Calculated properties

## monoclinic In2GaPAs2 [Cm, No. 8]
PBEsol results
atomic volume: 25.3 Å3/atom

## theta-Al2O3, neutral interstitial F atom, simulation box of 30 atoms
PBE results
total magnetization of the cell: 0.999 μ_B
maximum local spin moment: 0.213 μ_B